Calculated properties

According to DFT (PBEsol), Co2Pt2SiGe3 (space group #6) has a D(E) averaged from about 0.2 eV below to about 0.2 eV above EF of 0.220 states/eV per atom.